Calculated properties

Crystal & Symmetry & System & Method & Remark & Formation energy E_f [eV] \\
\hline
GaAl6Sb7 & R3m, #160 & neutral Sb vacancy defect (site 2 of 7), 42-atom cell, from the pure elements & optB88-vdW & doubtful: it includes the strain energy of another functional's geometry & 3.11 \\
TiNbWN3 & P3m1, #156 & neutral Nb-on-W antisite defect, 24-atom cell, from the pure elements & MACE-MPA-0 (machine-learned potential) & - & -1.13 \\